Relaxed structures from a DFT study of Li on Zn's site at the S core of the 30° Shockley partial in ZnS (F-43m)

They can include metastable forms and reference structures, such as a clean host or a free molecule. Learned potentials proposed many of the starting structures, and made any amorphous part.

The defect in the dipole's cell (LiS288Zn287, charge -1), relaxed in r2SCAN:
576
Lattice="20.4859 -18.6917 0.9476 19.2474 18.6917 -1.1336 0 0 15.2456" pbc="T T T"
Zn 12.668 9.671 -0.456
Zn 25.905 9.778 -0.525
S 12.691 12.034 -0.456
S 25.897 12.072 -0.487
S 14.913 5.804 -0.395
S 21.557 5.832 -0.358
Zn 17.109 6.578 -0.358
Zn 23.735 6.641 -0.419
S 17.102 8.92 -0.394
S 23.715 8.954 -0.438
Zn 19.304 9.71 -0.39
S 19.314 12.042 -0.371
Zn 14.912 12.792 -0.385
Zn 21.525 12.849 -0.405
Zn 21.613 3.508 -0.272
S 21.539 15.174 -0.327
Zn 17.183 15.931 -0.299
S 24.027 -0.404 -0.069
Zn 19.609 0.386 -0.083
Zn 26.153 0.44 -0.099
Zn 12.986 0.323 -0.011
S 22.009 -3.502 0.097
Zn 17.554 -2.727 0.096
Zn 24.198 -2.743 0.12
S 15.393 -3.516 0.17
S 28.75 -3.448 0.225
Zn 28.736 -5.838 0.313
S 13.262 -6.65 0.354
Zn 10.974 -2.736 0.392
Zn 30.99 -2.784 0.543
Zn 8.855 -5.791 0.56
S 35.439 -3.55 0.63
S 8.825 -3.537 0.64
Zn 4.529 -2.721 0.72
S 31.177 -0.406 0.809
S 37.769 -0.417 0.761
Zn 35.606 0.378 0.805
S 4.58 -0.375 0.852
Zn 9.066 0.32 0.893
Zn 2.432 0.404 0.92
S 35.744 2.707 0.985
Zn 4.832 3.52 1.103
Zn 31.47 3.601 1.115
S 9.322 2.69 1.224
S 31.448 5.891 1.183
Zn 29.254 0.625 1.322
Zn 7.122 6.587 1.256
S 29.255 2.868 1.352
S 11.562 5.762 1.419
Zn 27.022 6.694 1.358
S 27.013 8.988 1.37
Zn 24.822 12.886 1.42
Zn 11.565 3.363 1.464
S 24.855 5.855 1.484
Zn 13.764 6.539 1.498
Zn 20.434 6.611 1.545
S 13.777 8.903 1.458
S 20.416 8.939 1.515
Zn 15.985 9.678 1.509
Zn 22.612 9.746 1.471
S 16.007 12.026 1.522
S 22.613 12.065 1.497
Zn 18.221 12.814 1.537
S 16.123 2.708 1.612
S 22.739 2.717 1.643
Zn 18.301 3.486 1.639
Zn 24.886 3.545 1.561
S 18.245 5.822 1.555
S 18.254 15.152 1.604
Zn 20.475 15.958 1.581
S 20.737 -0.4 1.837
S 27.326 -0.388 1.835
Zn 16.315 0.372 1.827
Zn 22.896 0.395 1.82
S 14.177 -0.411 1.898
S 23.078 -15.943 2.032
S 18.691 -3.506 2.009
S 25.358 -3.491 2.045
Zn 20.868 -2.731 1.99
Zn 18.709 -15.176 2.061
S 18.763 -12.845 2.13
S 25.371 -12.819 2.126
Zn 20.973 -12.056 2.104
S 20.986 -9.717 2.123
Zn 23.192 -8.947 2.131
S 16.556 -6.618 2.148
S 23.185 -6.601 2.095
Zn 18.739 -5.833 2.093
Zn 25.389 -5.848 2.134
Zn 27.565 -2.757 2.093
Zn 14.252 -2.73 2.071
Zn 14.411 -12.039 2.212
S 14.392 -9.735 2.248
S 27.621 -9.734 2.198
Zn 16.582 -8.935 2.167
S 29.848 -6.613 2.236
Zn 29.837 -8.991 2.288
Zn 12.149 -5.86 2.269
S 12.129 -3.581 2.255
Zn 9.971 -8.93 2.393
S 9.956 -6.642 2.442
Zn 32.075 -5.892 2.392
S 32.11 -3.526 2.452
Zn 34.353 -2.779 2.538
Zn 7.824 -2.703 2.533
S 5.58 -3.497 2.638
S 34.481 -0.43 2.699
Zn 32.354 0.422 2.738
Zn 38.88 0.39 2.676
S 1.312 -0.392 2.818
S 7.842 -0.384 2.752
Zn 5.712 0.391 2.758
Zn 34.698 3.521 2.9
S 5.927 2.745 3.005
S 32.482 2.729 3.004
Zn 8.199 3.432 3.111
Zn 30.351 6.678 3.105
S 8.217 5.812 3.172
Zn 28.118 3.64 3.27
S 28.144 5.922 3.253
Zn 10.445 6.535 3.307
S 10.454 8.916 3.259
Zn 25.907 9.776 3.284
S 25.897 12.077 3.323
S 12.765 2.667 3.414
S 14.911 5.802 3.416
Zn 23.735 6.644 3.392
S 17.102 8.92 3.418
S 23.716 8.958 3.373
Zn 12.667 9.67 3.356
Zn 19.305 9.71 3.421
S 12.69 12.032 3.355
S 19.316 12.044 3.44
Zn 14.911 12.792 3.427
Zn 21.526 12.847 3.409
S 26.009 2.743 3.473
Zn 14.949 3.448 3.495
Zn 21.613 3.509 3.539
S 21.558 5.834 3.453
Zn 17.108 6.577 3.453
S 21.549 15.175 3.478
Zn 17.179 15.932 3.515
S 19.445 2.715 3.559
S 10.94 -0.546 3.724
S 17.453 -0.4 3.748
S 24.027 -0.404 3.743
Zn 19.61 0.387 3.729
Zn 26.153 0.44 3.712
Zn 12.992 0.322 3.797
Zn 21.998 -15.171 3.94
S 22.009 -3.502 3.908
Zn 17.558 -2.727 3.908
Zn 24.198 -2.743 3.931
S 19.775 -15.965 3.962
S 22.06 -12.829 4.008
Zn 17.683 -12.053 4.042
Zn 24.279 -12.057 4.03
S 24.3 -9.707 4.042
Zn 19.88 -8.942 4.03
S 19.863 -6.61 4
Zn 22.056 -5.841 3.994
S 15.396 -3.517 3.982
S 28.749 -3.449 4.036
S 15.479 -12.853 4.107
S 17.682 -9.728 4.068
Zn 26.518 -8.96 4.095
S 26.524 -6.595 4.051
Zn 15.436 -5.83 4.057
Zn 28.736 -5.838 4.125
Zn 13.287 -8.952 4.164
S 13.267 -6.655 4.166
Zn 11.032 -2.742 4.194
S 11.083 -9.719 4.284
Zn 8.861 -5.829 4.357
S 35.437 -3.551 4.442
Zn 30.989 -2.784 4.355
S 8.837 -3.54 4.453
Zn 4.525 -2.709 4.549
S 31.177 -0.406 4.621
S 37.767 -0.416 4.573
Zn 35.605 0.379 4.617
S 4.581 -0.374 4.667
Zn 2.425 0.406 4.73
Zn 9.117 0.299 4.753
S 35.743 2.708 4.797
Zn 4.838 3.508 4.909
Zn 31.47 3.598 4.926
S 9.322 2.675 5.032
S 31.45 5.887 4.994
Zn 29.254 0.624 5.133
Zn 7.121 6.585 5.07
S 29.255 2.867 5.163
S 11.56 5.757 5.23
Zn 27.023 6.695 5.17
S 27.014 8.991 5.181
Zn 24.821 12.876 5.243
Zn 11.568 3.36 5.277
S 24.856 5.857 5.295
Zn 13.763 6.537 5.31
S 13.776 8.901 5.269
S 20.416 8.939 5.326
Zn 15.985 9.677 5.32
Zn 22.612 9.744 5.284
S 16.008 12.025 5.333
S 22.613 12.064 5.31
Zn 18.222 12.814 5.349
S 16.122 2.706 5.423
Zn 24.887 3.547 5.373
S 18.244 5.822 5.366
Zn 20.433 6.61 5.356
S 18.259 15.153 5.413
Zn 20.48 15.958 5.392
S 22.739 2.718 5.454
Zn 18.3 3.485 5.45
S 20.738 -0.399 5.649
S 27.326 -0.389 5.647
Zn 16.314 0.371 5.638
Zn 22.896 0.396 5.632
S 14.174 -0.413 5.709
S 23.081 -15.944 5.842
S 18.693 -3.506 5.82
Zn 20.87 -2.73 5.802
Zn 18.708 -15.175 5.874
S 18.761 -12.844 5.942
S 25.372 -12.83 5.935
Zn 20.971 -12.055 5.917
S 20.985 -9.717 5.936
Zn 23.191 -8.946 5.944
S 23.184 -6.6 5.907
Zn 18.741 -5.833 5.904
Zn 25.389 -5.848 5.945
S 25.358 -3.491 5.856
Zn 27.565 -2.758 5.905
Zn 14.258 -2.731 5.882
Zn 14.412 -12.041 6.024
S 27.62 -9.737 6.01
Zn 16.584 -8.936 5.979
S 16.558 -6.619 5.96
S 29.848 -6.615 6.048
S 14.394 -9.737 6.06
Zn 29.836 -8.993 6.099
Zn 12.158 -5.869 6.08
S 12.13 -3.587 6.068
Zn 9.973 -8.93 6.202
S 9.957 -6.637 6.248
Zn 32.074 -5.893 6.204
S 32.108 -3.527 6.263
Zn 34.351 -2.779 6.35
S 5.576 -3.503 6.45
Zn 7.798 -2.693 6.37
S 34.48 -0.43 6.511
Zn 38.88 0.39 6.487
S 1.313 -0.392 6.628
S 7.839 -0.386 6.564
Zn 5.71 0.397 6.578
Zn 32.353 0.423 6.55
Zn 34.697 3.522 6.713
S 5.929 2.745 6.817
S 32.481 2.73 6.817
Zn 8.204 3.424 6.926
Zn 30.352 6.675 6.914
S 8.219 5.805 6.983
Zn 28.118 3.64 7.081
S 28.144 5.921 7.063
Zn 10.445 6.534 7.119
S 10.454 8.914 7.07
Zn 25.907 9.774 7.1
S 25.898 12.076 7.139
S 12.764 2.665 7.227
S 14.911 5.801 7.228
Zn 23.735 6.644 7.204
S 17.102 8.92 7.229
S 23.716 8.958 7.185
Zn 12.667 9.669 7.167
Zn 19.304 9.71 7.234
S 12.69 12.031 7.166
Zn 14.911 12.791 7.238
Zn 21.527 12.847 7.226
S 26.009 2.743 7.283
Zn 14.949 3.448 7.307
S 21.557 5.834 7.264
Zn 17.107 6.577 7.265
S 19.316 12.044 7.251
S 21.549 15.175 7.287
Zn 17.179 15.932 7.323
S 19.445 2.715 7.369
Zn 21.613 3.509 7.35
S 10.934 -0.544 7.52
Zn 19.609 0.387 7.54
Zn 26.153 0.44 7.523
S 17.452 -0.4 7.559
S 24.027 -0.404 7.554
Zn 12.991 0.32 7.611
S 22.009 -3.501 7.72
Zn 17.56 -2.727 7.718
Zn 24.198 -2.743 7.743
S 19.777 -15.965 7.773
Zn 22 -15.171 7.751
S 22.06 -12.83 7.819
Zn 24.281 -12.062 7.839
Zn 19.879 -8.942 7.842
S 19.862 -6.61 7.813
Zn 22.055 -5.84 7.806
S 15.399 -3.517 7.79
S 28.749 -3.449 7.848
S 15.478 -12.852 7.921
Zn 17.681 -12.052 7.855
S 17.681 -9.727 7.881
S 24.301 -9.711 7.852
Zn 26.517 -8.961 7.906
S 26.523 -6.596 7.862
Zn 15.438 -5.831 7.869
Zn 28.736 -5.839 7.936
Zn 13.288 -8.954 7.975
S 13.27 -6.657 7.977
Zn 11.032 -2.738 8.01
S 11.085 -9.723 8.089
Zn 8.862 -5.835 8.175
S 8.841 -3.546 8.243
Zn 30.989 -2.785 8.167
S 35.437 -3.551 8.252
Zn 4.525 -2.71 8.377
S 31.177 -0.406 8.433
S 37.767 -0.416 8.384
Zn 35.605 0.379 8.428
S 4.582 -0.374 8.479
Zn 2.427 0.405 8.543
Zn 9.139 0.292 8.606
S 35.743 2.708 8.608
Zn 4.841 3.507 8.726
Zn 31.469 3.601 8.739
S 9.326 2.672 8.847
S 31.447 5.891 8.807
Zn 29.254 0.625 8.945
Zn 7.122 6.585 8.88
S 29.254 2.868 8.974
S 11.561 5.758 9.042
Zn 27.022 6.693 8.981
S 27.014 8.987 8.993
Zn 11.571 3.362 9.093
S 24.855 5.855 9.106
Zn 13.764 6.537 9.122
S 13.776 8.901 9.08
S 20.415 8.938 9.138
Zn 15.984 9.677 9.132
Zn 22.612 9.745 9.099
S 16.007 12.025 9.143
S 22.613 12.063 9.123
Zn 24.823 12.88 9.067
S 16.122 2.707 9.234
Zn 24.886 3.545 9.184
S 18.244 5.822 9.177
Zn 20.433 6.61 9.168
Zn 18.221 12.813 9.161
S 18.255 15.152 9.221
Zn 20.476 15.958 9.203
S 22.739 2.716 9.265
Zn 18.301 3.486 9.262
Zn 16.312 0.372 9.449
Zn 22.896 0.394 9.443
S 14.172 -0.411 9.521
S 20.737 -0.4 9.46
S 27.326 -0.389 9.458
S 18.69 -3.506 9.633
Zn 20.868 -2.731 9.614
S 23.082 -15.945 9.653
Zn 18.708 -15.175 9.685
S 25.373 -12.83 9.745
Zn 20.971 -12.055 9.727
S 20.985 -9.717 9.746
S 23.185 -6.6 9.718
Zn 18.739 -5.833 9.717
S 25.358 -3.491 9.668
Zn 27.565 -2.758 9.716
Zn 14.263 -2.73 9.692
S 18.761 -12.844 9.753
Zn 14.41 -12.038 9.837
S 27.62 -9.737 9.82
Zn 16.581 -8.934 9.792
Zn 23.191 -8.946 9.753
S 16.555 -6.617 9.774
Zn 25.389 -5.848 9.757
S 14.391 -9.734 9.874
Zn 29.836 -8.992 9.91
S 29.848 -6.615 9.859
Zn 12.154 -5.865 9.89
S 12.139 -3.583 9.87
Zn 9.975 -8.94 10.009
S 9.964 -6.653 10.049
Zn 32.074 -5.893 10.015
S 32.109 -3.527 10.075
Zn 34.353 -2.779 10.161
Zn 7.82 -2.72 10.204
S 5.578 -3.503 10.264
S 34.48 -0.43 10.323
Zn 38.882 0.389 10.298
S 1.313 -0.393 10.439
S 7.838 -0.401 10.38
Zn 5.714 0.39 10.398
Zn 32.353 0.423 10.361
Zn 34.697 3.522 10.524
S 5.932 2.744 10.63
S 32.481 2.73 10.628
Zn 8.207 3.427 10.742
Zn 30.35 6.682 10.729
S 8.219 5.81 10.792
Zn 28.118 3.64 10.893
S 28.143 5.921 10.875
Zn 10.445 6.537 10.931
S 10.454 8.917 10.881
Zn 25.905 9.779 10.912
S 12.768 2.668 11.039
S 14.912 5.802 11.039
Zn 23.735 6.641 11.015
S 17.101 8.92 11.04
S 23.716 8.953 10.996
Zn 12.667 9.67 10.978
Zn 19.303 9.709 11.045
S 12.69 12.033 10.977
S 25.901 12.072 10.954
Zn 14.912 12.792 11.049
Zn 21.525 12.849 11.04
S 26.009 2.742 11.095
Zn 14.95 3.449 11.119
S 21.557 5.831 11.076
Zn 17.108 6.577 11.076
S 19.313 12.042 11.062
S 21.539 15.174 11.093
Zn 17.183 15.931 11.136
S 19.444 2.714 11.181
Zn 21.613 3.507 11.162
S 10.928 -0.538 11.332
Zn 26.153 0.439 11.335
S 17.451 -0.4 11.37
S 24.027 -0.404 11.366
Zn 12.982 0.32 11.426
Zn 19.608 0.386 11.351
S 22.008 -3.502 11.531
Zn 17.555 -2.727 11.532
S 19.777 -15.965 11.583
Zn 21.999 -15.172 11.562
S 22.06 -12.829 11.629
Zn 24.28 -12.058 11.647
S 19.862 -6.61 11.625
Zn 22.055 -5.841 11.617
S 15.392 -3.514 11.608
Zn 24.198 -2.743 11.554
S 15.478 -12.852 11.732
Zn 17.682 -12.052 11.666
S 17.682 -9.727 11.692
S 24.301 -9.707 11.661
Zn 26.518 -8.96 11.717
Zn 19.88 -8.942 11.653
S 26.524 -6.595 11.673
Zn 15.431 -5.828 11.682
Zn 28.736 -5.838 11.747
S 28.749 -3.449 11.659
Zn 13.283 -8.946 11.789
S 13.262 -6.649 11.793
Zn 11.005 -2.748 11.805
S 11.08 -9.716 11.908
Zn 8.869 -5.819 11.971
S 8.869 -3.567 12.034
Zn 30.99 -2.785 11.978
S 35.439 -3.55 12.064
Zn 4.532 -2.723 12.212
S 31.177 -0.406 12.244
S 37.769 -0.417 12.195
Zn 35.606 0.378 12.239
S 4.584 -0.376 12.294
Zn 9.136 0.287 12.445
Zn 2.434 0.403 12.354
S 35.744 2.707 12.419
Zn 4.834 3.517 12.53
Zn 31.469 3.601 12.55
S 31.448 5.891 12.618
S 9.335 2.691 12.655
Zn 7.123 6.587 12.692
Zn 29.254 0.625 12.756
S 29.255 2.868 12.786
Zn 27.022 6.695 12.793
S 27.013 8.988 12.805
Zn 11.571 3.373 12.901
S 11.565 5.768 12.854
S 24.855 5.855 12.918
Zn 13.767 6.542 12.933
S 13.778 8.905 12.892
S 20.411 8.933 12.949
Zn 15.986 9.679 12.943
Zn 22.607 9.739 12.907
S 22.604 12.05 12.933
Zn 24.809 12.902 12.869
S 16.122 2.707 13.047
Zn 24.886 3.545 12.995
S 18.243 5.82 12.988
Zn 20.431 6.606 12.979
S 16.007 12.026 12.955
Zn 18.222 12.814 12.972
S 18.258 15.153 13.035
Zn 20.485 15.954 13.015
S 22.739 2.716 13.076
Zn 18.3 3.484 13.073
S 14.172 -0.41 13.332
S 20.737 -0.4 13.271
S 27.326 -0.389 13.269
Zn 16.311 0.371 13.26
Zn 22.895 0.394 13.254
S 18.69 -3.506 13.444
Zn 20.868 -2.731 13.425
S 23.08 -15.944 13.462
Zn 18.709 -15.176 13.496
Zn 20.973 -12.056 13.539
S 23.185 -6.601 13.53
Zn 18.738 -5.833 13.528
S 25.358 -3.491 13.479
Zn 27.565 -2.757 13.527
Zn 14.242 -2.729 13.509
S 18.762 -12.845 13.564
S 25.372 -12.821 13.552
Zn 14.41 -12.037 13.647
S 20.986 -9.717 13.558
S 27.621 -9.734 13.631
Zn 16.581 -8.934 13.602
Zn 23.192 -8.947 13.565
S 16.555 -6.617 13.584
Zn 25.389 -5.848 13.568
S 14.391 -9.733 13.684
Zn 29.837 -8.991 13.722
S 29.848 -6.613 13.67
Zn 12.139 -5.85 13.705
S 12.118 -3.571 13.694
Zn 9.969 -8.919 13.829
Zn 32.075 -5.892 13.826
S 9.949 -6.633 13.877
S 32.11 -3.526 13.886
Zn 34.354 -2.779 13.972
Li 7.793 -2.676 13.97
S 5.555 -3.517 14.081
S 34.481 -0.429 14.134
Zn 38.884 0.388 14.109
S 7.837 -0.326 14.214
Zn 5.727 0.417 14.202
Zn 32.354 0.423 14.172
S 1.315 -0.394 14.251
Zn 34.698 3.522 14.335
S 32.482 2.73 14.439
S 5.915 2.777 14.442
Zn 8.197 3.424 14.543
Zn 30.35 6.682 14.539
S 8.219 5.814 14.604
Zn 28.118 3.64 14.704
S 28.143 5.922 14.687
Zn 10.444 6.538 14.742
S 10.455 8.918 14.693
S 12.767 2.672 14.849
S 26.009 2.743 14.907
Zn 14.949 3.45 14.93
S 19.444 2.714 14.993
S 10.937 -0.533 15.171
S 17.451 -0.4 15.181
S 19.778 -15.966 15.395
Zn 22.001 -15.172 15.373
S 22.061 -12.83 15.441
S 19.862 -6.61 15.435
Zn 22.056 -5.841 15.428
S 15.479 -12.852 15.542
Zn 17.683 -12.052 15.477
Zn 24.282 -12.06 15.46
S 17.682 -9.727 15.502
S 24.301 -9.708 15.474
Zn 26.519 -8.96 15.529
Zn 19.88 -8.942 15.464
S 26.524 -6.595 15.485
Zn 15.43 -5.829 15.492
Zn 13.283 -8.946 15.599
S 11.08 -9.717 15.718
